Within B1WC, ordered In0.5Ga0.5AlS2Se (Cm) (remark: doubtful: it includes the strain energy of another functional's geometry) is found to have an excess enthalpy over a mechanical mixture of Cmc21 InAlS2Se and Cmc21 GaAlS2Se of 5.478 meV/atom.